Calculated properties

## PbSi4C5 [R3m], neutral Si vacancy (site 2 of 4), 30-atom cell
GFN1-xTB (tight binding) results
calculated widest gap in the density of states around E$_F$: 1.226 eV
calculated occupied-unoccupied gap: 0.000 eV

## TaNbAsP [Imm2], (010) slab, 10.2 Å thick film
DFT-PBE results
work function: 4.67 eV

## ordered Sn$_{0.125}$Si$_{0.875}$ [P-43m], neutral Si-site vacancy (V$_{Si}$) (next to 4 Si), Sn-rich environment, 32 atoms per supercell
AM05 results
remark: doubtful: it includes the strain energy of another functional's geometry
formation enthalpy: 2.64 eV

## AgGaBr$_4$ [Cmcm]
PBE+D3(BJ) results
density ρ: 4.145 g/cc
mean nearest-neighbour distance: 2.433 angstrom
a-axis length: 10.73 angstrom
unit-cell parameter b: 6.939 angstrom
c lattice constant: 10.70 angstrom
mean nearest-neighbour (NN) distance of silver for a coordination number of 4: 2.753 angstrom

## ScCo2 [Fd-3m], neutral Sc vacancy, 24-atom cell
DFT-PBE results
remark: doubtful
net spin magnetisation per cell: 17.16 μB

## Ta [Im-3m], (110) slab, 9.3 Å thick film
DFT (LDA) results
work function: 5.03 eV
experiment: work function = 4.8 eV (bcc, single crystal, (110) face, thermionic emission)

## Cu$_3$Zn [Pmmm], (110) slab, 6.3 Å thick film
DFT-PBEsol results
work function: 4.81 eV

## CdTiCl$_6$, Nb-on-Ti substitution (Nb$_{Ti}$) in a sheet, on 1 of 4 sublattice sites
DFT-PBE results
net spin magnetisation per cell: 1 μB
largest local spin magnetic moment μ$_{spin}$: 0.555 μB

## Bi2Se [P-3m1], Cl substituting for Se (6-fold site), 1 in 12
DFT-PBEsol results
a-axis length: 4.199 angstrom
c lattice constant: 23.91 angstrom
⟨d$_{NN}$⟩ (dopant site, 6-fold coordination): 3.211 angstrom
volume change per atom: 1.081 %

## FeNiB2 [Pmn21]
SCAN results
density of states within about 0.4 eV of the Fermi energy: 0.394 states/eV per atom

## ordered In0.25Ga0.25Al0.5P [Pm, no. 6], Pb_{In} center, 1 of 4 replaced
PET-OMat-S+D3(BJ) (machine-learned potential) results
substitutional energy: 1.33 eV

## BiSbSeTe$_2$ [R3m]
PET-OMat-S+D3(BJ) (machine-learned potential) results
shear modulus (VRH average): 22.03 GPa
Hill-averaged Young's modulus: 56.59 GPa
c$_{11}$: 81.99 GPa
c$_{12}$: 25.84 GPa
c$_{13}$: 33.03 GPa
c$_{33}$: 52.40 GPa